First-principles data

monoclinic SnSSe in C2/c; mBEEF (remark: doubtful); effective mass of electrons: 0.46 m₀
tetragonal lanthanum vanadate (LaVO4) in P4/nbm, (1 0 0) slab, 5.7-Å-thick slab; DFT-r2SCAN; E_surf: 0.50 J/m2
hexagonal Ca5Mg in P-6m2, (11-20) slab, 5.7-Å-thick slab; DFT-HSE06; calculated energy band gap: 0.00 eV
Hf2Ti3Ge4 in P21/c; PET-OMAD-S (machine-learned potential); heat of formation: -0.85 eV per atom
monoclinic Ga7As5Sb2 in Cm; DFT-r2SCAN; lattice constant a: 7.110 Å; b: 4.105 Å; lattice parameter c: 23.61 Å
orthorhombic Rb5Au3O2 in Pbam; DFT-HSE06; calculated energy band gap: 1.81 eV
orthorhombic ordered Zr0.5Ti0.5Ge0.5Si1.5 in C222_1, neutral vacant Si site (14-fold site), 36 atoms/cell; DFT-r2SCAN; average DOS within approximately ±0.4 eV of the Fermi level: 0.421 states/eV per atom
tetragonal cadmium selenide (CdSe) in P4_2/mnm, (0 0 1) slab, 6.5-Å-thick slab; PET-MAD-S 1.6 (machine-learned potential); E_surf: 0.41 J/m2
orthorhombic Fe3Al2B2 in Cmmm, (1 1 0) slab, 8.5-Å-thick slab; optB88-vdW; work function: 4.63 eV
hexagonal Ca3Mg3In2Ga in P-62m, (10-10) slab, 20.6-Å-thick slab; DFT (LDA) (remark: doubtful: it includes the strain energy of another functional's geometry); E_surf: 1.05 J/m2
tetragonal LaRu2Ga2 in I4/mmm; DFT-PBEsol; average DOS within approximately ±0.4 eV of the Fermi level: 0.844 states/eV per atom
rhombohedral CoNi2Cu in R-3m, (11-20) slab, 3.7-Å-thick slab; PBEsol+DMFT; largest paramagnetic-state d-shell local moment at long times: 1.566 Bohr magnetons; maximum short-time (τ = 0) d-shell moment: 1.860 Bohr magnetons; m*/m_band: 3.859
orthorhombic YRu2CP in Cmcm, (1 0 0) slab, 7.5-Å-thick slab; DFT-r2SCAN; average DOS within approximately ±0.2 eV of the Fermi level: 0.661 states/eV per atom
monoclinic MgZrGe2O7 in C2, neutral H interstitial, 33 atoms/cell; DFT-PBEsol (remark: doubtful: two programs disagree under PBEsol); max. atomic spin moment m_s: 0.572 Bohr magnetons
orthorhombic ordered Mg0.75Hg0.25Se in Pmn2_1, substitutional Ag impurity at the Hg site, site fraction 1/4; HLE16; net μ_spin per cell: 0.997 Bohr magnetons; max. atomic spin moment m_s: 0.196 Bohr magnetons
orthorhombic CuPt2NiAl4 in Pmmm; DFT-PBEsol; compression modulus: 173 GPa
MgSnP, (10-11) film, approximately 8 Å thick, indexed in the ordered unit cell, with Ge on the outermost Sn sites; DFT-PBEsol; average DOS within approximately ±0.2 eV of the Fermi level: 0.449 states/eV per atom
orthorhombic V2Rh3 in Immm, (0 0 1) slab, 20.6-Å-thick slab; HSEsol; average DOS within approximately ±0.2 eV of the Fermi level: 0.697 states/eV per atom
triclinic SnHgS2 in P-1, (1 1 0) slab, 9.2-Å-thick slab; r2SCAN-L; average DOS within approximately ±0.2 eV of the Fermi level: 0.179 states/eV per atom
tetragonal RhPtNiAl3 in P4mm, neutral N interstitial, 24 atoms/cell; r2SCAN+SOC; average DOS within approximately ±0.4 eV of the Fermi level: 0.333 states/eV per atom
Ga5Al3P8 in Cm; DFT-r2SCAN; lattice constant a: 25.33 Å; b: 3.863 Å; lattice parameter c: 6.689 Å
Zn2NBr in Pna21; DFT-r2SCAN; heat of formation: -0.56 eV per atom
monoclinic cobalt digermanide (CoGe2) in C2/m, (1 0 0) slab, 3.6-Å-thick slab; DFT-r2SCAN; E_surf: 1.11 J/m2
Ni2In3 in P-3m1, (11-20) surface, 4.4 Å film; DFT-r2SCAN (remark: doubtful); average DOS within approximately ±0.2 eV of the Fermi level: 0.575 states/eV per atom